When tetragonal NiPdPtZn intermetallic [No. 119] is calculated with r²SCAN, the mean interband ε2 from 800 to 2500 nm is 33.

We ran r²SCAN on orthorhombic ordered Ba₀.₅Ca₀.₅Mg₅ [No. 47] and found that its formation energy is 0.0 eV/atom.